Calculated properties

| formula | system | method | remark | Zn 2p3/2 core-level binding energy (CLBE, from the surface's pre-adsorption vacuum level, aligned to one measured peak) [eV] |
|---|---|---|---|---|
| hydroxylated w-ZnO(0001) with a bridging OH coverage of 5.6 nm⁻² | surface Zn atom (bonded to 3 O; 1.4 Å below the adsorbate-free surface's top heavy atom) beside intact adsorbed SiH4, adsorbed at a surface density of 0.92 × 10¹⁴ per cm² | r2SCAN ΔSCF on r2SCAN+rVV10 geometries | its lab check passed, but had no case like this; the slab has an unscreened polarization field; the slab's own field lowers the top's lines by roughly 0.2 eV against the substrate's; its calibration, in a metal, may not carry over; at best metastable, as a reacted form is lower; a bond of the surface opens | 1024.57 |